First-principles data

* bare monoclinic HfO2(-111), ordered monolayer of the phosphonic acid C6H2F5O3P (R-PO(OH)2 → RPO3H* + H*, R = pentafluorophenyl, H* on a surface anion): rev-vdW-DF2 (remark: not checked against measurements; a small difference, which magnifies errors; at one density or more, protons moved, so the layer isn't quite the equation's product) grafting energy per additional molecule between grafting densities of 2.29 and 3.44 nm⁻² (negative = favourable) -2.6 eV
* clean (10-10) facet of GaN, ordered monolayer of the carboxylic acid C7HF5O2 (R-COOH → RCOO* + H*, R = pentafluorophenyl, H* on a surface anion): rev-vdW-DF2 (remark: not checked against measurements; a small difference, which magnifies errors) grafting energy per additional molecule between grafting densities of 2.43 and 3.04 nm⁻² (negative = favourable) -3.9 eV, grafting energy per additional molecule between grafting densities of 3.04 and 4.06 nm⁻² (negative = favourable) -2.9 eV
* bare TiN(100), ordered monolayer of the phosphonic acid C12H24F3O3P (R-PO(OH)2 → RPO3H* + ½ H2, R = 12,12,12-trifluorododecyl): optB88-vdW on rev-vdW-DF2 geometries (remark: not checked against measurements; a small difference, which magnifies errors) grafting energy per additional molecule between grafting densities of 3.20 and 3.74 nm⁻² (negative = favourable) -4.7 eV, grafting energy per additional molecule between grafting densities of 3.74 and 4.48 nm⁻² (negative = favourable) -5.1 eV
* bare Al(111) substrate, ordered monolayer of the alcohol C12H26O (R-OH → RO* + ½ H2, R = dodecyl): BEEF-vdW on rev-vdW-DF2 geometries (remark: not checked against measurements; a thicker slab binds a little more weakly; a small difference, which magnifies errors) grafting energy per additional molecule between grafting densities of 3.63 and 4.15 nm⁻² (negative = favourable) -2.5 eV, grafting energy per additional molecule between grafting densities of 4.15 and 4.84 nm⁻² (negative = favourable) 0.3 eV
* adsorbate-free rutile-type SnO2(110), ordered monolayer of the alcohol C10H5F17O (R-OH → RO* + H*, R = 1H,1H,2H,2H-perfluorodecyl, H* on a surface anion): BEEF-vdW on rev-vdW-DF2 geometries (remark: not checked against measurements; sensitive to the slab's thickness; a small difference, which magnifies errors) grafting energy per additional molecule between grafting densities of 1.86 and 2.33 nm⁻² (negative = favourable) -2.0 eV, grafting energy per additional molecule between grafting densities of 2.33 and 3.11 nm⁻² (negative = favourable) -2.2 eV
* bare Ga2O3(010) in its β phase, ordered monolayer of the phosphonic acid C12H27O3P (R-PO(OH)2 → RPO3H* + H*, R = dodecyl, H* on a surface anion): rev-vdW-DF2 (remark: not checked against measurements; the uncoated surface has a lower, rebuilt form; a small difference, which magnifies errors; at one density or more, protons moved, so the layer isn't quite the equation's product; at one density or more, includes a rearrangement of the surface) grafting energy per additional molecule between grafting densities of 1.46 and 2.91 nm⁻² (negative = favourable) -4.3 eV, grafting energy per additional molecule between grafting densities of 2.91 and 4.37 nm⁻² (negative = favourable) -3.1 eV
* bare (1-102)-oriented α-Al2O3 substrate, ordered monolayer of the sulfonic acid C10H5F17O3S (R-SO3H → RSO3* + H*, R = 1H,1H,2H,2H-perfluorodecyl, H* on a surface anion): BEEF-vdW on rev-vdW-DF2 geometries (remark: not checked against measurements; a small difference, which magnifies errors) grafting energy per additional molecule between grafting densities of 2.05 and 2.74 nm⁻² (negative = favourable) -4.0 eV, grafting energy per additional molecule between grafting densities of 2.74 and 3.08 nm⁻² (negative = favourable) -4.1 eV
* clean (110) facet of NiAl, ordered monolayer of the thiol C12H10S (R-SH → RS* + ½ H2, R = biphenyl-4-yl): rev-vdW-DF2 (remark: not checked against measurements; a small difference, which magnifies errors) grafting energy per additional molecule between grafting densities of 3.46 and 4.33 nm⁻² (negative = favourable) -2.2 eV